compound, symmetry, theory, result
tetragonal potassium borohydride, -, GW (G₀W₀@r²SCAN), calculated direct band gap 9.76 eV; quasi-particle pole strength at the valence band top 0.82; quasiparticle weight at the conduction band minimum 0.87
hexagonal CePH, P63/mmc, DFT (r2SCAN), calculated direct band gap 0.65 eV
monoclinic potassium sodium silver chloride KNaAgCl3, P21/m, r²SCAN+rVV10, calculated direct band gap 2.89 eV
monoclinic C6H12CaCoO12, C2/c, hybrid DFT (HSE06), calculated direct band gap 4.91 eV
MgCoF4, I41md, GW (G₀W₀@r²SCAN), calculated direct band gap 6.49 eV; calculated band gap including spin-orbit coupling 6.44 eV; quasi-particle pole strength at the valence band top 0.76; quasiparticle weight at the conduction band minimum 0.75
KCaSbCl6, P312, hybrid DFT (HSE06), calculated direct band gap 4.37 eV; calculated band gap including spin-orbit coupling 4.04 eV; calculated smallest direct gap including spin–orbit coupling (SOC) 4.04 eV
triclinic titanium selenide Ti3Se5, P-1, hybrid DFT (HSE06), calculated direct band gap 0.48 eV
rhombohedral thallium europium sulfide TlEuS2, R-3m, hybrid DFT (HSE06), calculated direct band gap 1.05 eV
BaNiCr2O8, R-3, hybrid DFT (HSE06), calculated direct band gap 3.75 eV
NaAgMoBr6, P-31c, hybrid DFT (HSE06), calculated direct band gap 0.97 eV
Nb2Ir2GaSb, I-42d, hybrid DFT (HSE06), calculated direct band gap 0.97 eV; calculated band gap including spin-orbit coupling 0.96 eV; calculated smallest direct gap including spin–orbit coupling (SOC) 0.96 eV
C4H5N, Pnma, hybrid DFT (HSE06), calculated direct band gap 5.19 eV; calculated band gap including spin-orbit coupling 5.19 eV
trigonal TlRuSbO6, P312, hybrid DFT (HSE06), calculated direct band gap 0.86 eV
orthorhombic vanadium monosulfide, Cmcm, GW (G₀W₀@r²SCAN), calculated direct band gap 1.57 eV; calculated band gap including spin-orbit coupling 1.54 eV; quasi-particle pole strength at the valence band top 0.67; quasiparticle weight at the conduction band minimum 0.69
cubic lithium gallium fluoride Li4GaF7, F-43m, hybrid DFT (HSE06), calculated direct band gap 8.75 eV; calculated band gap including spin-orbit coupling 8.75 eV
orthorhombic Na3WO4F, Pnma, hybrid DFT (HSE06), calculated direct band gap 6.39 eV; calculated band gap including spin-orbit coupling 6.36 eV; calculated smallest direct gap including spin–orbit coupling (SOC) 6.39 eV
Pd(SO4)2·2H2O, P21/c, hybrid DFT (HSE06), calculated direct band gap 3.04 eV; calculated band gap including spin-orbit coupling 3.02 eV
Rb3K3FeBr8, C2/m, hybrid DFT (HSE06), calculated direct band gap 3.85 eV
triclinic C22H22CuN8O4, P-1, hybrid DFT (HSE06), calculated direct band gap 3.71 eV
triclinic Rb4PdSi2O7, P-1, hybrid DFT (HSE06), calculated direct band gap 4.14 eV; calculated band gap including spin-orbit coupling 3.99 eV
monoclinic K2H4TeO6, C2/c, hybrid DFT (HSE06), calculated direct band gap 4.87 eV; calculated band gap including spin-orbit coupling 4.88 eV; calculated smallest direct gap including spin–orbit coupling (SOC) 4.88 eV
Ca2FeAlO5, Ima2, hybrid DFT (HSE06), calculated direct band gap 3.35 eV
rhombohedral Bi2Se2S, R-3m, hybrid DFT (HSE06), calculated direct band gap 0.81 eV; calculated band gap including spin-orbit coupling 0.13 eV; calculated smallest direct gap including spin–orbit coupling (SOC) 0.13 eV
hexagonal KMn(CO3)F, P-6c2, hybrid DFT (HSE06), calculated direct band gap 5.44 eV